{"formula": "HfTi2Nb2", "sg": "P2_1/m, monoclinic", "xc": "r2SCAN", "plasma energy [eV]": 2.40, "RMS Fermi velocity [×10⁵ m/s]": 2.15, "product of resistivity and mean free path [×10⁻¹⁶ Ω m²]": 20.1, "ωp,min [eV]": 2.11, "ωp,max [eV]": 2.71, "ρλ along the most favorable axis [×10⁻¹⁶ Ω m²]": 16.6}
{"formula": "La4C2N5", "sg": "C2/m, monoclinic", "xc": "r2SCAN", "plasma energy [eV]": 2.52, "RMS Fermi velocity [×10⁵ m/s]": 3.76, "product of resistivity and mean free path [×10⁻¹⁶ Ω m²]": 30.5, "ωp,min [eV]": 1.46, "ωp,max [eV]": 3.24, "ρλ along the most favorable axis [×10⁻¹⁶ Ω m²]": 20.4}
{"formula": "Pd5InP", "sg": "P4/mmm, tetragonal", "xc": "r2SCAN", "plasma energy [eV]": 3.40, "RMS Fermi velocity [×10⁵ m/s]": 6.74, "product of resistivity and mean free path [×10⁻¹⁶ Ω m²]": 29.9, "ωp,min [eV]": 3.16, "ωp,max [eV]": 3.84, "ρλ along the most favorable axis [×10⁻¹⁶ Ω m²]": 22.3}
{"formula": "Sc3Zr2Bi3", "sg": "P63/mcm", "xc": "r2SCAN", "plasma energy [eV]": 2.80, "RMS Fermi velocity [×10⁵ m/s]": 3.97, "product of resistivity and mean free path [×10⁻¹⁶ Ω m²]": 26.6, "ωp,min [eV]": 2.33, "ωp,max [eV]": 3.55, "ρλ along the most favorable axis [×10⁻¹⁶ Ω m²]": 18.7}
{"formula": "Hg3PF6", "sg": "P-31m, trigonal", "xc": "r2SCAN", "plasma energy [eV]": 5.82, "RMS Fermi velocity [×10⁵ m/s]": 16.4, "product of resistivity and mean free path [×10⁻¹⁶ Ω m²]": 23.8, "ωp,min [eV]": 0.08, "ωp,max [eV]": 7.13, "ρλ along the most favorable axis [×10⁻¹⁶ Ω m²]": 15.9}
{"formula": "CaCoSi", "sg": "P4/nmm", "xc": "r2SCAN+rVV10", "plasma energy [eV]": 3.92, "RMS Fermi velocity [×10⁵ m/s]": 4.90, "product of resistivity and mean free path [×10⁻¹⁶ Ω m²]": 16.1, "ωp,min [eV]": 3.64, "ωp,max [eV]": 4.42, "ρλ along the most favorable axis [×10⁻¹⁶ Ω m²]": 13.4}
{"formula": "LaRuGa5", "sg": "P4/mmm", "xc": "r2SCAN", "plasma energy [eV]": 4.62, "RMS Fermi velocity [×10⁵ m/s]": 6.93, "product of resistivity and mean free path [×10⁻¹⁶ Ω m²]": 16.4, "ωp,min [eV]": 4.14, "ωp,max [eV]": 4.85, "ρλ along the most favorable axis [×10⁻¹⁶ Ω m²]": 14.8}
{"formula": "Y2Rh5Sb3", "sg": "Cmc21", "xc": "r2SCAN", "plasma energy [eV]": 1.93, "RMS Fermi velocity [×10⁵ m/s]": 2.13, "product of resistivity and mean free path [×10⁻¹⁶ Ω m²]": 29.7, "ωp,min [eV]": 1.02, "ωp,max [eV]": 2.28, "ρλ along the most favorable axis [×10⁻¹⁶ Ω m²]": 21.9}
{"formula": "Zr5Mn", "sg": "C2/m, monoclinic", "xc": "r2SCAN", "plasma energy [eV]": 3.74, "RMS Fermi velocity [×10⁵ m/s]": 2.97, "product of resistivity and mean free path [×10⁻¹⁶ Ω m²]": 11.2, "ωp,min [eV]": 3.17, "ωp,max [eV]": 4.42, "ρλ along the most favorable axis [×10⁻¹⁶ Ω m²]": 8.44}
{"formula": "Sc3Fe", "sg": "Pnma, orthorhombic", "xc": "r2SCAN", "plasma energy [eV]": 1.17, "RMS Fermi velocity [×10⁵ m/s]": 1.45, "product of resistivity and mean free path [×10⁻¹⁶ Ω m²]": 55.3, "ωp,min [eV]": 1.01, "ωp,max [eV]": 1.36, "ρλ along the most favorable axis [×10⁻¹⁶ Ω m²]": 40.2}
{"formula": "Ca4Cu2Zn3", "sg": "C2/m, monoclinic", "xc": "r2SCAN", "plasma energy [eV]": 3.87, "RMS Fermi velocity [×10⁵ m/s]": 5.19, "product of resistivity and mean free path [×10⁻¹⁶ Ω m²]": 18.9, "ωp,min [eV]": 3.11, "ωp,max [eV]": 4.39, "ρλ along the most favorable axis [×10⁻¹⁶ Ω m²]": 15.7}
{"formula": "Mn2Pd6Cu", "sg": "P42/mnm", "xc": "r2SCAN", "plasma energy [eV]": 3.93, "RMS Fermi velocity [×10⁵ m/s]": 5.29, "product of resistivity and mean free path [×10⁻¹⁶ Ω m²]": 19.7, "ωp,min [eV]": 3.32, "ωp,max [eV]": 4.21, "ρλ along the most favorable axis [×10⁻¹⁶ Ω m²]": 17.5}